HSE06 on r2SCAN+rVV10 geometries predicts that a slab model of the orthorhombic Pca21 Hf₀.₅Zr₀.₅O₂ (100) surface (free-standing, 6 cation layers) (polar c axis, layer-by-layer Hf/Zr ordering, 1 adsorbed HCl per face per 26 Å² surface unit cell) (remark: not checked against measurements; the bare film is only metastable) has an adsorption energy per HCl relative to the bare film (negative if favorable) of -1.359 eV. r2SCAN on r2SCAN+rVV10 geometries predicts that a slab model of the orthorhombic Pca21 ZrO₂ (101) surface (free-standing, 8 cation layers) (c as the polar axis, 2 O removed from each side per 37 Å² cell, 2 F added for every O removed) (remark: not checked against measurements; includes the effect of the field from its faces' net charge; the bare film is only metastable; it may have no barrier to the lower form; only metastable) has an energy of the exchange reaction between the bare film and HF, evolving H₂O, per O replaced by 2 F (negative if exothermic) of -2.557 eV. r2SCAN on r2SCAN+rVV10 geometries gives a free-standing (111) film of 5 cation layers cut from rhombohedral (R3) HfO2 (indexed on a 5.1 × 5.1 × 5.1 Å cell, with 2 × (O replaced by NH) on each face per 44 Å² cell, faces named by its polarization as cut) (remark: not checked against measurements; the film left that phase as it relaxed, and what it became depends on the search; rough, as the bare film leaves this phase) an E(products) − E(reactants) per O replaced by NH when the bare slab reacts with NH₃ and liberates H₂O of 1.072 eV.